Simulation summary

Within r2SCAN meta-GGA, mode I cleavage on (100) in tantalum mononitride (Fm-3m) (cleavage across an interplanar gap of 2.20 Å, exposing Ta and N atoms on each side) (remark: in r2SCAN the structure is unstable, or nearly so, even before it's strained; r2SCAN probably overstates the clean faces' magnetism) is found to have an unrelaxed separation energy at an opening displacement of 1.4 Å of 2.638 J/m^2, an unrelaxed separation energy at an opening displacement of 1.9 Å of 2.884 J/m^2, an unrelaxed separation energy at an opening displacement of 2.6 Å of 3.222 J/m^2, an unrelaxed separation energy at an opening displacement of 3.6 Å of 3.555 J/m^2 and an energy per unit area to pull the two halves far apart without relaxation of 3.743 J/m^2.